Computed values

Within r2SCAN+rVV10, the band of the bend of NH bonded to N and two Ru (the lower in wavenumber of 2 such; one mode per cell) at the reacting site after the step N2H4 → NHNH2* + H* (N2H4 dissociates at a bond to H) on clean Ru(0001) surface (1.0 nm² cell) (remark: such values missed their lab check in r2SCAN+rVV10; the product may have lower forms) is found to have a harmonic wavenumber of 700 cm-1 and a harmonic wavenumber with D in place of H of 532 cm-1.
The band of the bend of SiH bonded to Ge and two Si (2 modes per cell) at the reacting site before the step Cl* + H* → HCl(g) (at two bonded surface atoms (Si-Cl and Ge-H)) on H/Si(110) (H-capped everywhere but the reacting site) (1.3 nm² cell) was studied in DFT-PBEsol, where its harmonic wavenumber (intensity-weighted mean) equals 591 cm-1.